At the ωB97M-V/SMD//B3LYP-D4 level, the first intermediate (INT1) of the SiF3-OSiH3 + H2F3⁻ reaction in water (Si–O bond cleavage, cluster model of SiO2) (3 further explicit waters, etchant at 1 mol/L, associative path; at this point: adduct) shows a Wiberg bond index of the Si–O bond to the leaving group of 0.70, an IAO charge on the central Si atom of 2.04 e and an IAO-derived partial atomic charge on the O being displaced of -1.03 e.

At the ωB97M-V/SMD//B3LYP-D4 level, aqueous C6H18O3Si3 (SMILES C[Si]1(C)O[Si](C)(C)[O:2][Si:1](C)(C)O1, between its mapped atoms) (before any attack) shows a Wiberg bond index of the Si–O bond to the leaving group of 0.72, an IAO charge on the central Si atom of 1.73 e, an IAO-derived partial atomic charge on the O being displaced of -1.01 e, a HOMO energy level (E_HOMO) of -9.817 eV and a LUMO energy level (E_LUMO, potentially a diffuse state) of 0.895 eV.

According to ωB97M-V/SMD//B3LYP-D4, the fourth transition state in the aqueous cleavage of the Si-O bond of Si(OH)F2-OSiH3 (a cluster model of SiO2) by water (3 further explicit waters, in pure water, associative path; at this point: Si-O breaks) has a Wiberg bond index of the Si–O bond to the leaving group of 0.22, an IAO charge on the central Si atom of 2.00 e and an IAO-derived partial atomic charge on the O being displaced of -0.86 e.

According to ωB97M-V/SMD//B3LYP-D4, the second intermediate in the aqueous cleavage of the Si-O bond of Si(OH)3-OH by HF with H3PO4 (3 further explicit waters, etchant at 1 mol/L, its parts already together, associative path; at this point: adduct) has a Wiberg bond index of the Si–O bond to the leaving group of 0.41, an IAO charge on the central Si atom of 1.93 e, an IAO-derived partial atomic charge on the O being displaced of -0.73 e and a Wiberg bond index of the newly formed Si–F bond of 0.52.

According to ωB97M-V/SMD//B3LYP-D4, the first transition state in the aqueous cleavage of the Si-O bond of SiH2(SiH3)-OH (a cluster model of silicon) by H3PO4 (3 further explicit waters, etchant at 1 mol/L, associative path; at this point: Si-O forms and H transfer) has a Wiberg bond index of the Si–O bond to the leaving group of 0.46, an IAO charge on the central Si atom of 0.82 e, an IAO-derived partial atomic charge on the O being displaced of -0.82 e and a Wiberg bond index (WBI) for the incipient Si–O bond of 0.35.

At the ωB97M-V/SMD//B3LYP-D4 level, the second transition state in the aqueous cleavage of the Si-O bond of Si(OSiH3)(OH)2-OSiH3 (a cluster model of SiO2) by water (helped by F⁻) (3 further explicit waters, etchant at 1 mol/L, associative path; at this point: H transfer) shows a Wiberg bond index of the Si–O bond to the leaving group of 0.63, an IAO charge on the central Si atom of 1.86 e and an IAO-derived partial atomic charge on the O being displaced of -1.01 e.

According to ωB97M-V/SMD//B3LYP-D4, the first transition state in the aqueous cleavage of the Si-O bond of SiH(OH)2-OSiH3 (a cluster model of hydrogen silsesquioxane) by water (3 further explicit waters, in pure water, associative path; at this point: Si-O forms and 2 H transfers) has a Wiberg bond index of the Si–O bond to the leaving group of 0.56, an IAO charge on the central Si atom of 1.62 e, an IAO-derived partial atomic charge on the O being displaced of -1.05 e and a Wiberg bond index (WBI) for the incipient Si–O bond of 0.50.

According to ωB97M-V/SMD//B3LYP-D4, the second intermediate in the aqueous cleavage of the Si-O bond of Si(OSiH3)2(CH3)-OSiH3 (a cluster model of a low-k organosilicate) by water (helped by H2PO4⁻) (3 further explicit waters, etchant at 1 mol/L, associative path; at this point: adduct) has a Wiberg bond index of the Si–O bond to the leaving group of 0.44, an IAO charge on the central Si atom of 1.74 e and an IAO-derived partial atomic charge on the O being displaced of -0.98 e.

At the ωB97M-V/SMD//B3LYP-D4 level, the first transition state in the aqueous cleavage of the Si-O bond of Si(OSiH3)(OH)2-OSiH3 (a cluster model of SiO2) by HF with H3O⁺ (3 further explicit waters, etchant at 1 mol/L, its parts already together, associative path; at this point: Si-F forms and 3 H transfers) shows a Wiberg bond index of the Si–O bond to the leaving group of 0.74, an IAO charge on the central Si atom of 1.91 e, an IAO-derived partial atomic charge on the O being displaced of -1.01 e and a Wiberg bond index (WBI) for the incipient Si–F bond of 0.21.

According to ωB97M-V/SMD//B3LYP-D4, the second transition state for HF-assisted hydrolysis of the Si–O bond in the SiO2 cluster model SiF3-OSiH3 in aqueous solution (3 further explicit waters, etchant at 1 mol/L, associative path; at this point: 2 H transfers) has a Wiberg bond index of the Si–O bond to the leaving group of 0.67, an IAO charge on the central Si atom of 2.01 e and an IAO-derived partial atomic charge on the O being displaced of -1.02 e.

At the ωB97M-V/SMD//B3LYP-D4 level, the fourth intermediate in the aqueous cleavage of the Si-O bond of Si(OSiH3)2(NH2)-OSiH3 (a cluster model of silicon oxynitride) by H3PO4 (3 further explicit waters, etchant at 1 mol/L, associative path; at this point: adduct) shows a Wiberg bond index of the Si–O bond to the leaving group of 0.38, an IAO charge on the central Si atom of 1.79 e and an IAO-derived partial atomic charge on the O being displaced of -0.82 e.

At the ωB97M-V/SMD//B3LYP-D4 level, the second transition state in the aqueous cleavage of the Si-O bond of Si(OH)3-OSi(OSiH3)3 (a cluster model of SiO2) by F⁻ (3 further explicit waters, etchant at 1 mol/L, associative path; at this point: Si-O breaks) shows a Wiberg bond index of the Si–O bond to the leaving group of 0.23, an IAO charge on the central Si atom of 1.94 e and an IAO-derived partial atomic charge on the O being displaced of -1.03 e.

According to ωB97M-V/SMD//B3LYP-D4, the third intermediate in the aqueous cleavage of the Si-O bond of SiF3-OB(OH)2 (a cluster model of borosilicate glass) by water (helped by H3PO4) (3 further explicit waters, etchant at 1 mol/L, associative path; at this point: adduct) has a Wiberg bond index of the Si–O bond to the leaving group of 0.35, an IAO charge on the central Si atom of 2.04 e and an IAO-derived partial atomic charge on the O being displaced of -0.71 e.

At the ωB97M-V/SMD//B3LYP-D4 level, the third transition state in the aqueous cleavage of the Si-O bond of Si(OSi(OH)3)2(OH)-OSi(OH)3 (a cluster model of SiO2) by OH⁻ (3 further explicit waters, etchant at 1 mol/L, associative path; at this point: Si-O breaks) shows a Wiberg bond index of the Si–O bond to the leaving group of 0.23, an IAO charge on the central Si atom of 1.91 e and an IAO-derived partial atomic charge on the O being displaced of -1.04 e.

According to ωB97M-V/SMD//B3LYP-D4, the third transition state in the aqueous cleavage of the Si-O bond of Si(CH2SiH3)(OH)2-OSiH3 (a cluster model of a low-k film or a silane's monolayer) by HF2⁻ (3 further explicit waters, etchant at 1 mol/L, associative path; at this point: Si-O breaks and H transfer) has a Wiberg bond index of the Si–O bond to the leaving group of 0.18, an IAO charge on the central Si atom of 1.85 e and an IAO-derived partial atomic charge on the O being displaced of -0.90 e.

According to ωB97M-V/SMD//B3LYP-D4, the first intermediate in the aqueous cleavage of the Si-O bond of SiF3-OB(OH)3⁻ (a cluster model of borosilicate glass) by HF (3 further explicit waters, etchant at 1 mol/L, associative path; at this point: adduct) has a Wiberg bond index of the Si–O bond to the leaving group of 0.74, an IAO charge on the central Si atom of 2.04 e and an IAO-derived partial atomic charge on the O being displaced of -0.91 e.